Calculated properties

Y$_6$Rh$_5$Ga(001) surface [#71], thickness t = 21.7 Å; HSE06 (remark: doubtful: it includes the strain energy of another functional's geometry); γ$_{surf}$: 1.25 J/m²
pyrite-type magnesium dioxide(110) surface, thickness t = 6.8 Å; PET-MAD-S 1.6 (machine-learned potential); γ$_{surf}$: 2.01 J/m²
MgLa$_2$(110) surface [#123], thickness t = 7.9 Å; HSE06 (remark: doubtful: it includes the strain energy of another functional's geometry); γ$_{surf}$: 0.76 J/m²
GaAl$_2$As$_3$(100) surface [#31], thickness t = 6.0 Å; PET-OMAD-S (machine-learned potential); γ$_{surf}$: 0.77 J/m²
Sc$_2$Te$_3$ (scandium sesquitelluride) [#12], (010) surface plane, thickness t = 12.2 Å; r2SCAN; γ$_{surf}$: 0.35 J/m²
CuTa$_2$O$_6$ (copper(II) tantalate) [#44], (100) surface plane, thickness t = 8.5 Å; r2SCAN+D3(BJ)-ATM (remark: doubtful: it includes the strain energy of another functional's geometry); γ$_{surf}$: 1.28 J/m²
CsRb2LaF6 [C2/m], (010) surface, 10.5 Å film; PBEsol; γ$_{surf}$: 0.23 J/m²
Ag$_2$ClF$_2$(001) surface [#70], thickness t = 4.7 Å; HSE06 (remark: doubtful: it includes the strain energy of another functional's geometry); γ$_{surf}$: 0.17 J/m²
HfTiZnGa [I-4m2], (100) surface, 4.1 Å film; PBEsol; γ$_{surf}$: 1.84 J/m²
NiAg$_2$Al$_4$(100) surface [#107], thickness t = 7.1 Å; HSE06 (remark: doubtful: it includes the strain energy of another functional's geometry); γ$_{surf}$: 1.08 J/m²
CsGaBiH(11$\bar{2}$0) surface [#156], thickness t = 13.6 Å; HSE06 (remark: doubtful: it includes the strain energy of another functional's geometry); γ$_{surf}$: 0.28 J/m²
Zn$_2$GaNO$_2$(100) surface [#36], thickness t = 9.6 Å; LDA (remark: doubtful: it includes the strain energy of another functional's geometry); γ$_{surf}$: 0.99 J/m²
CdHgS2 [P-4m2], (100) surface, 6.2 Å film; Stillinger-Weber (force field); γ$_{surf}$: 0.79 J/m²
Mo$_3$Ge$_2$Si$_4$(001) surface [#139], thickness t = 11.9 Å; HSE06 (remark: doubtful: it includes the strain energy of another functional's geometry); γ$_{surf}$: 2.68 J/m²
V$_3$Cr$_2$Ru(101) surface [#123], thickness t = 8.3 Å; r2SCAN; γ$_{surf}$: 3.41 J/m²
MgHf$_2$S$_4$(001) surface [#12], thickness t = 5.5 Å; WC (remark: doubtful: it includes the strain energy of another functional's geometry); γ$_{surf}$: 1.69 J/m²